Pb2NbO2(SeO3)2Cl (space group P21) by DFT-r2SCAN → effective mass of electrons along the crystallographic b axis 0.56 m_0, electron effective mass in a direction tilted 7 degrees from the a axis 37 m_0
orthorhombic PaBa₃F₁₀ (space group Cmcm) by DFT-r2SCAN → electron effective mass along the c axis 30 m_0